First-principles data

Task: estimate the DFT-r2SCAN result for the (110) surface of Ag2CuPSe4 [I-4] (ending in Se over AgP, from the bulk band edges).
Answer: ionization potential 5.83 eV

Q: What does r2SCAN+rVV10 give for the (100) surface of BaUS3 [Pnma] (ending in 2 S over Ba, from the bulk band edges)?
A: The ionization potential is 5.22 eV.

Q: What does DFT-HSE06 give for the (010) face of V$_{2}$InO$_{6}$ [C2] (terminated by V over 2 O, from the bulk band edges)?
A: The ionization potential is 8.68 eV.

Task: estimate the DFT-HSE06 result for the (150) face of Fe$_{2}$TlS$_{2}$ [Cmcm] (terminated by S over TlFe$_{2}$, from the bulk band edges).
Answer: ionization potential 4.45 eV

Q: What does DFT-HSE06 give for the (001) face of RuBaO$_{4}$F [P$\bar{1}$] (terminated by O over F, from the bulk band edges)?
A: The ionization potential is 6.85 eV.

Task: estimate the DFT-r2SCAN result for the (112) face of scheelite-type VScO$_{4}$ (terminated by O over 2 O, from the bulk band edges).
Answer: ionization potential 7.91 eV

Task: estimate the r2SCAN+U result for the (100) face of jacobsite (Fe$_{2}$MnO$_{4}$) (terminated by half a plane of Mn over 2 O, from the bulk band edges).
Answer: ionization potential 4.99 eV

Q: What does r2SCAN+rVV10 give for the (130) face of InNaK$_{2}$Sb$_{2}$ [Cmce] (terminated by K over Sb, K, NaIn, Sb, K and Sb, from the bulk band edges)?
A: The ionization potential is 2.92 eV.

Q: What does DFT-r2SCAN give for the (001) face of MnPr$_{2}$BaS$_{5}$ [I4/mcm] (terminated by half a plane of S over BaMn, from the bulk band edges) (remark: 4f levels left out)?
A: The ionization potential is 6.03 eV.

Task: estimate the DFT-HSE06 result for the (11-20) surface of Na2O2 [P-62m] (ending in Na over 2 Na and 6 O, from the bulk band edges).
Answer: ionization potential 2.92 eV

Q: What does DFT-HSE06 give for the (010) face of ordered Sr$_{0.2}$Ca$_{0.8}$O [C2/m] (terminated by SrCa$_{4}$O$_{5}$ over SrCa$_{4}$O$_{5}$, from the bulk band edges)?
A: The ionization potential is 4.85 eV.

Q: What does DFT-HSE06 give for the (110) surface of In3GaP4 [P-43m] (ending in P over 2 In, from the bulk band edges)?
A: The ionization potential is 5.54 eV.

Q: What does r2SCAN+U give for the (100) face of VHfSrO$_{5}$ [C2/c] (terminated by O over O and SrHfVO, from the bulk band edges)?
A: The ionization potential is 4.32 eV.

Q: What does DFT-HSE06 give for the (10$\bar{1}$2) face of VSnMnF$_{6}$ [P$\bar{3}$1c] (terminated by 2 F over 2 F and MnV, from the bulk band edges)?
A: The ionization potential is 4.88 eV.

Q: What does DFT-HSE06 give for the (100) surface of Sr2ScAlSe5 [Cmc21] (ending in half a plane of Sr2ScAlSe5 over Sr2ScAlSe5, from the bulk band edges)?
A: The ionization potential is 5.43 eV.

Q: What does DFT-r2SCAN give for the (110) surface of Ba3CaSn2 [Ibam] (ending in half a plane of Ba over Ba, from the bulk band edges)?
A: The ionization potential is 2.05 eV.

Q: What does DFT-HSE06 give for the (100) face of ordered Mg$_{0.25}$Hg$_{0.75}$Te [Pmn2$_{1}$] (terminated by Hg$_{2}$Te$_{2}$ over MgHgTe$_{2}$, from the bulk band edges)?
A: The ionization potential is 5.46 eV.

Task: estimate the r2SCAN+rVV10 result for the (101) face of CsBrF [I4/mmm] (terminated by Cs over F, from the bulk band edges).
Answer: ionization potential 5.62 eV

Task: estimate the DFT-r2SCAN result for the (11$\bar{2}$0) face of AuCoS$_{2}$ [R$\bar{3}$m] (terminated by AuCoS2 over AuCoS2, from the bulk band edges).
Answer: ionization potential 5.68 eV

Task: estimate the r2SCAN+rVV10 result for the (110) face of ordered Mg$_{0.75}$Zn$_{0.25}$Te [P$\bar{4}$3m] (terminated by MgZnTe$_{2}$ over Mg$_{2}$Te$_{2}$, from the bulk band edges).
Answer: ionization potential 6.04 eV

Q: What does DFT-r2SCAN give for the (110) surface of CuB2O4 [I-42d] (ending in O over CuBO, from the bulk band edges)?
A: The ionization potential is 7.54 eV.

Q: What does DFT-r2SCAN give for the (110) face of Sn$_{2}$ZnO$_{5}$ [Cmcm] (terminated by 2 O over O, from the bulk band edges)?
A: The ionization potential is 6.66 eV.

Q: What does DFT-r2SCAN give for the (100) face of SnF$_{3}$ [Fm$\bar{3}$m] (terminated by F over Sn$_{2}$F$_{4}$, from the bulk band edges)?
A: The ionization potential is 7.87 eV.

Q: What does r2SCAN+U give for the (10-11) surface of La2CoFeO6 [R-3] (ending in half a plane of LaO over O and Co, from the bulk band edges)?
A: The ionization potential is 5.20 eV.

Q: What does DFT-r2SCAN give for the (001) surface of Mg2B24C [P-4n2] (ending in half a plane of B over 10 B, from the bulk band edges)?
A: The ionization potential is 5.97 eV.

Task: estimate the DFT-HSE06 result for the (110) surface of ZnV2O6 [Pbcn] (ending in O over O and V, from the bulk band edges).
Answer: ionization potential 9.52 eV

Task: estimate the DFT-r2SCAN result for the (010) surface of Ba(N3)Cl [P21/m] (ending in Ba(N3)Cl over Ba(N3)Cl, from the bulk band edges).
Answer: ionization potential 6.10 eV

Task: estimate the r2SCAN+rVV10 result for the (100) surface of Sn2S3 [P21/m] (ending in Sn over S, from the bulk band edges).
Answer: ionization potential 4.80 eV
Experiment gives Sn2S3 (Pnma) an ionisation energy of 4.66 eV (single crystal, 300 K, XPS).

Q: What does r2SCAN+rVV10 give for the (11$\bar{2}$0) face of ScBi$_{3}$S$_{6}$ [R$\bar{3}$] (terminated by Bi over S, from the bulk band edges)?
A: The ionization potential is 5.60 eV.

Task: estimate the DFT-HSE06 result for the (011) surface of CrN [Immm] (ending in half a plane of Cr over N, from the bulk band edges).
Answer: ionization potential 4.11 eV

Task: estimate the DFT-HSE06 result for the (010) face of AlCdCuS$_{3}$ [Cm] (terminated by AlCdCuS3 over AlCdCuS3, from the bulk band edges).
Answer: ionization potential 5.75 eV

Task: estimate the DFT-HSE06 result for the (110) face of MnFeO$_{4}$B [Pnma] (terminated by half a plane of O over B, from the bulk band edges).
Answer: ionization potential 5.25 eV